Simulation summary

compound & space group & functional & magnetic moment [μB per atom] \\
\hline
Mn2La3N3P2 & I4/mmm & PBEsol+SOC & 0.3 \\